First-principles data

* lead hafnium titanium oxide (Pb2HfTiO6) (space group P4mm): MACE-MPA-0 (machine-learned potential) lowest Γ-point phonon frequency excluding acoustic modes (imaginary reported as negative) -92.92 1/cm
* LaCuOSe (space group P4/nmm), -0.5% biaxial strain in the (110) plane: DFT (PBEsol) lowest Γ-point phonon frequency excluding acoustic modes (imaginary reported as negative) 55.88 1/cm, mean high-frequency relative permittivity 8.294, orientationally averaged refractive index in the long-wavelength limit 2.880
* 2H-CuInO2, [11-20]–[0001] shear strain: +1.2%: vdW-DF-cx lowest Γ-point phonon frequency excluding acoustic modes (imaginary reported as negative) 33.58 1/cm
* HfZr4O10 (space group I4/m): SevenNet-l3i5 (machine-learned potential) lowest Γ-point phonon frequency excluding acoustic modes (imaginary reported as negative) 90.98 1/cm
* epsilon-FeSi (space group P213): DFT-LDA lowest Γ-point phonon frequency excluding acoustic modes (imaginary reported as negative) 216.0 1/cm
* barium titanium tin oxide (Ba2TiSnO6) (space group Fm-3m): SevenNet-l3i5 (machine-learned potential) lowest Γ-point phonon frequency excluding acoustic modes (imaginary reported as negative) 116.4 1/cm
* zinc blende CuBr, (111)-plane biaxial strain: +1%: DFT (PBEsol) lowest Γ-point phonon frequency excluding acoustic modes (imaginary reported as negative) 141.8 1/cm
* Al3GaSb2As2 (space group Fmm2): PET-OMAD-S (machine-learned potential) lowest Γ-point phonon frequency excluding acoustic modes (imaginary reported as negative) 71.56 1/cm